Calculated properties

Crystal & Symmetry & Method & Result \\
\hline
Zn$_{5}$Au & F$\bar{4}$3m & RPA@r2SCAN & energy relative to the Cmmm structure 64.00 meV/atom \\
C$_{8}$O$_{4}$S$_{2}$ & Pnnm & r2SCAN+D4 & energy of formation -0.1 eV/atom \\